First-principles data

Q: What does r2SCAN meta-GGA give for V_O + 2 H near the m-HfO2(001)/a-SiO2 interface (within non-crystalline SiO2, 6.2 Å from interface no. 1) (remark: one site in one model; includes a wider rearrangement of the stack; the passivant doesn't stay bonded at the defect; an unsure charge correction; not checked against measurements)?
A: The binding energy (positive if bound) relative to 2 free H atoms (Fermi level at the VBM of monoclinic HfO2) is 11.33 eV.

Task: estimate the r2SCAN meta-GGA result for an O atom (bonded to 1 In and 2 Ga; 2.70 Å from the defect) at interstitial H (charge -1; as H on metal; nearest metals In at 1.8 Å, Ga at 2.9 Å, Ga at 3.0 Å, Ga at 3.2 Å and Ga at 3.3 Å) in indium gallium oxide (amorphous, 1 In per 1 Ga) (remark: not checked against measurements; a learned potential made the glass; usually not the lowest form at this charge; without the cell's charged background, about 0.2 eV higher per unit of positive charge; with the core hole its sign may differ).
Answer: initial-state O 1s binding-energy shift (relative to its element's mean in the defect-free film) 0.14 eV and initial-state O 1s binding-energy shift (relative to the same atom without the defect) -0.10 eV

Task: estimate the TASK result for interstitial O near the interface of SiO2 on Si(001) (model 3) (2.4 Å into the amorphous SiO2 from interface 1, bonded to 2 Si at charge 0, bonded to 2 Si at charge -2) (remark: one site in one model; shallow levels aren't counted; the defect moves or rebonds away from this site; its depth differs with its charge).
Answer: stable charge with the Fermi level at the VBM of Si -1 e and stable charge with the Fermi level at the CBM of Si -2 e

Task: estimate the detailed balance with unit sticking on r²SCAN+rVV10//rev-vdW-DF2 result for Ni(dmap)2 adsorbed on Al-terminated NiAl(100) (dmap: 1-dimethylamino-2-propoxide) (remark: the same calculation in rev-vdW-DF2 missed its lab check on binding energies; a bond is so stretched that an adsorbate may be little more than its pieces).
Answer: log10 of the desorption rate constant in s⁻¹ (200 °C) -43.6, log10 of the desorption rate constant in s⁻¹ (300 °C) -32.8 and log10 of the desorption rate constant in s⁻¹ (400 °C) -25.2

Task: estimate the RPBE on rescaled r²SCAN geometries result for cleavage on the (10-11) plane of Sc (P63/mmc) (cut between atomic planes 2.10 Å apart) (remark: not checked against measurements).
Answer: relaxed work of separation (both faces together, in the 1×1 cell) 2.24 J/m², rigid work of separation (both faces together, unrelaxed) 2.32 J/m² and peak traction (in rigid separation, estimated at r2SCAN's peak opening) 9.99 GPa

Task: estimate the r²SCAN+rVV10 result for a gain peak (mostly the antisymmetric C-H stretch of CH3 bonded to N; the lower in wavenumber of 2 such) in the infrared difference spectrum (after less before, reacting groups only, field normal to the surface, 20 cm-1 line width) of the step SiMe3* → SiMe2* + Me* (earlier: SiMe3(NMe2) dissociates at its bond to NMe2) on Al(111) with no preadsorbed species (1.1 nm² surface cell) (remark: not checked against measurements; the product may have lower forms).
Answer: infrared intensity gained (per cell, as that of one line of the same height) 3.1 km/mol

Task: estimate the rev-vdW-DF2 result for the reaction HF* → F* + H* on Ru/Si-terminated CsCl-type RuSi(110) precovered with 10.3 F per nm² (supercell area of 0.97 nm²) (remark: this method missed its lab check on clean surfaces' barriers; the layer has a lower arrangement that the search missed; the barrier may be too high, as the path starts above the reactants' lowest state; the surface itself rearranges; counts from the reactant's rearranged layer; the top may be too high, as its layer is in a higher form than the reactant's; the search may have missed a lower arrangement of the layer; may include a further rebuilding of the surface; the layer is metastable; a lower path, on which other bonds change too, may exist).
Answer: energy of the transition state relative to the gas-phase reactant 1.25 eV

Task: estimate the RPBE result for diffusion of the W vacancy along the (112)[1-10] symmetric tilt grain boundary in C11b WSi2 (remark: not checked against measurements).
Answer: migration barrier (along [1-10]) 3.51 eV

Task: estimate the ωB97M-V/C-PCM//B3LYP-D4 result for the aqueous cleavage of the Sn-O bond of Sn(OH)-OSnOH (a cluster model of SnO) by HF2⁻ (3 further explicit waters, etchant at 1 mol/L, a path on which the metal first binds the new group) (remark: this method missed its lab check; no saddle was found, so a constrained structure stands in for it; includes the metal's uptake of water; the metal may hold too few waters; forms with a further bridge, which can be much lower, were left out).
Answer: Gibbs energy of the third transition state relative to the separated reactants (Sn-O breaks, 25 °C) -98.1 kJ/mol

Q: What does PBEsol ΔSCF on r²SCAN+rVV10 geometries give for a surface Hf atom (bonded to 6 O and N, and to F of the adsorbate; 1.4 Å below the adsorbate-free surface's top heavy atom) beside reacted XeF2 (split into Xe (with no bond to the surface) and 2 × F (on Hf)) on aminated monoclinic HfO2(001), with 3.8 bridging NH2 and 3.8 bridging OH per nm² (coverage 0.95 per nm²) (remark: its lab check passed, but had no case like this; the surface is metastable, as it has a lower form; its calibration, in a metal, may not carry over; other products may be lower; less sure for a transition metal in a compound)?
A: The core-level Hf 4f7/2 binding energy (from the vacuum level of the adsorbate-free surface, calibrated to one measured line) is 20.62 eV.

Q: What does r²SCAN+rVV10//rev-vdW-DF2 give for the SiHI2–H bond-breaking step SiH2I2* → SiHI2* + H* on Si-terminated CoSi2(111) with 1.8 PF3 nm⁻² preadsorbed (supercell area of 1.12 nm²) (remark: the same calculation in rev-vdW-DF2 missed its lab check on clean surfaces' barriers; the clean surface's value is doubtful)?
A: The energy of the transition state less that on the clean surface, both relative to the gas is 0.08 eV.

Q: What does r²SCAN+rVV10 give for the etch step (*N)2SiF2 + HCl(g) → (*N)SiClF2 + *NH (HCl breaking the Si-N back bond; once the site has reacted with 1 HF) on a-Si3N4 surface model with 4.3 NH2 sites and 4.3 NH sites per nm² (fourfold-coordinated Si, initially 1.59/1.61 Å from its F neighbors and 1.73/1.75 Å from its N neighbors, 1.73 Å bond dissociates, 1.16 nm² simulation cell) (remark: not checked against measurements; a proton is already shared or passed in the adsorbed state; one patch of a glass that a learned potential made; one site of one small amorphous model; the surface is metastable, as it has a lower form)?
A: The adsorption energy before reaction (negative if bound) is -0.94 eV.